Calculated properties

We ran HSE06 on r2SCAN+rVV10 geometries on ZrO₂:La (Pca2₁, 6.25% cation-site substitution, 1.56% of O sites vacant for charge balance) (epitaxially strained to the (111) plane of the polar phase at +1% biaxial strain, in its own lowest-energy orientation, single Zr₃₀La₂O₆₃ SQS) (remark: not checked against measurements) and found that its offset of the highest occupied level from that of the polar Pca2_1 film, aligned at the anions is 0.00 eV and its conduction-band-minimum shift from the polar Pca21 film's value, anion-aligned is 0.00 eV.
When monoclinic (P21/c) Hf0.5Zr0.5O2 (clamped to the polar phase's (101) plane at -3% biaxial strain, in its own lowest orientation, one quasi-random Hf16Zr16O64 cell) is calculated with HSE06 on r2SCAN+rVV10 geometries (remark: not checked against measurements; the monoclinic phase is strongly distorted), the offset of the highest occupied level from that of the polar Pca2_1 film, aligned at the anions is -0.06 eV and the conduction-band-minimum shift from the polar Pca21 film's value, anion-aligned is 0.07 eV.
We ran HSE06 on r2SCAN+rVV10 geometries on Hf₀.₅Zr₀.₅O₂:Ga (Pca2₁, 12.5% cation-site substitution, 3.12% of O sites vacant for charge balance) (epitaxially strained to the (111) plane of the polar phase at 0% biaxial strain, in its own lowest-energy orientation, single Hf₁₄Zr₁₄Ga₄O₆₂ SQS) (remark: not checked against measurements) and found that its offset of the highest occupied level from that of the polar Pca2_1 film, aligned at the anions is 0.00 eV and its conduction-band-minimum shift from the polar Pca21 film's value, anion-aligned is 0.01 eV.
We ran HSE06 on r2SCAN+rVV10 geometries on Sn-doped monoclinic Hf₀.₅Zr₀.₅O₂ (P21/c) with 6.25% of cation sites substituted (epitaxially strained to the (001) plane of the polar phase at -2% biaxial strain, in its own lowest-energy orientation, single Hf₁₅Zr₁₅Sn₂O₆₄ SQS) (remark: not checked against measurements) and found that its offset of the highest occupied level from that of the polar Pca2_1 film, aligned at the anions is -0.08 eV and its conduction-band-minimum shift from the polar Pca21 film's value, anion-aligned is -0.23 eV.
We ran HSE06 on r2SCAN+rVV10 geometries on antipolar orthorhombic (Pbca) ZrO2 with uncompensated vacancies on 1.56% of the O sites (clamped to the polar phase's (001) plane at +2% biaxial strain, in its own lowest orientation, Zr32O63 cell) (remark: not checked against measurements) and found that its offset of the highest occupied level from that of the polar Pca2_1 film, aligned at the anions is -0.08 eV and its conduction-band-minimum shift from the polar Pca21 film's value, anion-aligned is -0.12 eV.
We ran HSE06 on r2SCAN+rVV10 geometries on antipolar orthorhombic (Pbca) ZrO2 with Be on 3.12% of the cation sites and compensating vacancies on 1.56% of the O sites (clamped to the polar phase's (001) plane at +2% biaxial strain, in its own lowest orientation, one quasi-random Zr31BeO63 cell) (remark: not checked against measurements) and found that its offset of the highest occupied level from that of the polar Pca2_1 film, aligned at the anions is -0.12 eV and its conduction-band-minimum shift from the polar Pca21 film's value, anion-aligned is -0.01 eV.
When yttrium and niobium co-doped HfO₂, antipolar orthorhombic phase (Pbca), at 6.25% and 6.25% of cation sites, respectively (epitaxially strained to the (001) plane of the polar phase at 0% biaxial strain, in its own lowest-energy orientation, single Hf₂₈Y₂Nb₂O₆₄ SQS) is calculated with HSE06 on r2SCAN+rVV10 geometries (remark: not checked against measurements), the offset of the highest occupied level from that of the polar Pca2_1 film, aligned at the anions is -0.12 eV and the conduction-band-minimum shift from the polar Pca21 film's value, anion-aligned is -0.07 eV.
We ran HSE06 on r2SCAN+rVV10 geometries on undoped tetragonal ZrO₂ (P42/nmc) with charge-uncompensated vacancies on 3.12% of O sites (pseudomorphic to the polar phase's (001) plane biaxially strained by -2%, adopting its own minimum-energy orientation, Zr₃₂O₆₂ cell) (remark: not checked against measurements) and found that its offset of the highest occupied level from that of the polar Pca2_1 film, aligned at the anions is 0.54 eV and its conduction-band-minimum shift from the polar Pca21 film's value, anion-aligned is 0.15 eV.
When antipolar orthorhombic (Pbca) Hf0.5Zr0.5O2 with Zn on 3.12% of the cation sites and compensating vacancies on 1.56% of the O sites (clamped to the polar phase's (001) plane at +2% biaxial strain, in its own lowest orientation, one quasi-random Zr16Hf15ZnO63 cell) is calculated with HSE06 on r2SCAN+rVV10 geometries (remark: not checked against measurements), the offset of the highest occupied level from that of the polar Pca2_1 film, aligned at the anions is -0.13 eV and the conduction-band-minimum shift from the polar Pca21 film's value, anion-aligned is 0.11 eV.